Computed values

InCuO [Cmme] by LAK → N(E) within ~0.4 eV of E_F 0.142 states/eV per atom
Sn2GeSi2 [Imm2], +2.4% uniaxial strain along [100] by BLYP → N(E) within ~0.2 eV of E_F 0.059 states/eV per atom